Calculations on a neutral indium-on-tin antisite defect (In_Sn) in In9GaSn2 in P4/mmm, tetragonal (24-atom cell) with PBEsol yield a DOS within ~0.4 eV of EF of 0.483 states/eV per atom.

With PBEsol, we obtain for Pd2Hf3Si4 in C2/m a DOS within ~0.4 eV of EF of 0.358 states/eV per atom.

With BEEF-vdW, we obtain for Ti2Co2Cu2GaAl in P-4m2, tetragonal a DOS within ~0.4 eV of EF of 0.778 states/eV per atom.

With HSE12s, we obtain for Ta4Nb in I4/m, tetragonal a DOS within ~0.4 eV of EF of 1.130 states/eV per atom.

Calculations on a neutral Pt vacancy (next to 8 Pt and 4 Ru) in RuPt6Pd in P4/mmm (32-atom cell) with r2SCAN yield a DOS within ~0.4 eV of EF of 1.242 states/eV per atom.

With HSE03, we obtain for C substituting for N in Sc3GeN2 in P63/mmc (1 in 12) a DOS within ~0.4 eV of EF of 0.192 states/eV per atom.

With r2SCAN, we obtain for a neutral vacant ruthenium site (Va_Ru) (next to 6 Ru, 2 Sb and 6 Ti) in Ti5Ru6Sb in Immm, orthorhombic (24-atom cell) (remark: doubtful: the average over energy may be far from the value at the Fermi level itself, and can even change the other way) a DOS within ~0.4 eV of EF of 0.231 states/eV per atom.

With rev-vdW-DF2, we obtain for zinc-site gallium (Ga_Zn) in HfZrZn4 in F-43m, cubic (1 in 16) a DOS within ~0.4 eV of EF of 0.921 states/eV per atom.

Calculations on lanthanum-site yttrium (Y_La) in LaIrAl6 in P4/mmm, tetragonal (1 in 4) with mBEEF yield a DOS within ~0.4 eV of EF of 0.298 states/eV per atom.

Calculations on YZr2Pd9 in P4/mmm with r2SCAN+rVV10+SOC yield a DOS within ~0.4 eV of EF of 0.135 states/eV per atom.

With r2SCAN+SOC, we obtain for barium-site rubidium (Rb_Ba) (site 1 of 2) in Ba2PtCu in R3m, rhombohedral (1 in 14) a DOS within ~0.4 eV of EF of 0.672 states/eV per atom.

With BLYP, we obtain for Ni3Al2ZnGa in C2/m, monoclinic a DOS within ~0.4 eV of EF of 0.474 states/eV per atom.

With PBEsol, we obtain for Y6GaTe5 in C2/m, monoclinic a DOS within ~0.4 eV of EF of 0.419 states/eV per atom.

Calculations on silver-site indium (In_Ag) in Mg4La5Ag in P4/mmm, tetragonal (1 in 4) with HSE03 yield a DOS within ~0.4 eV of EF of 0.930 states/eV per atom.

Calculations on La6Ir2PtNi in R3 with optPBE-vdW yield a DOS within ~0.4 eV of EF of 0.788 states/eV per atom.

With r2SCAN, we obtain for a neutral vacant nitrogen site (Va_N) (next to 1 Cr and 5 Ti) in Ti2CrCN2 in I4mm, tetragonal (30-atom cell) (remark: not the ground state) a DOS within ~0.4 eV of EF of 0.256 states/eV per atom, a degree of spin polarisation around EF of -12.51 %, a total spin moment per cell of 12.15 Bohr magnetons and a highest spin moment of any atom of 2.372 Bohr magnetons.

With WC, we obtain for copper-site beryllium (Be_Cu) (site 2 of 2) in enargite-type Cu3SbS4 (1 in 12) a DOS within ~0.4 eV of EF of 0.397 states/eV per atom.

Calculations on boron-site carbon (C_B) in Fe5B2Si in I4/mcm, tetragonal (1 in 8) with r2SCAN+rVV10 yield a DOS within ~0.4 eV of EF of 0.534 states/eV per atom, a degree of spin polarisation around EF of -42.26 %, a total spin moment per cell of 44.88 Bohr magnetons and a highest spin moment of any atom of 2.618 Bohr magnetons.

Calculations on Hf5FeSb2 in C2/c, monoclinic with N12-SX yield a DOS within ~0.4 eV of EF of 0.616 states/eV per atom.

Calculations on AlB2 in P6/mmm, hexagonal with MS0 yield a DOS within ~0.4 eV of EF of 0.104 states/eV per atom.

With HISS, we obtain for a neutral vacant platinum site (Va_Pt) (site 3 of 5) in MnPt14Pd in P4/mmm, tetragonal (32-atom cell) a DOS within ~0.4 eV of EF of 0.479 states/eV per atom, a degree of spin polarisation around EF of -47.09 %, a total spin moment per cell of 25.31 Bohr magnetons and a highest spin moment of any atom of 4.437 Bohr magnetons.

Calculations on ScTi2Ga4 in I4/mmm, tetragonal with PBEsol yield a DOS within ~0.4 eV of EF of 0.793 states/eV per atom.

Calculations on Cu4In3Sn in Pmm2, orthorhombic with r2SCAN yield a DOS within ~0.4 eV of EF of 0.303 states/eV per atom.

With rMS-RPBEl, we obtain for barium-site strontium (Sr_Ba) in Ba2Zn3In4Sn in P-4m2, tetragonal (10% Sr) a DOS within ~0.4 eV of EF of 0.388 states/eV per atom.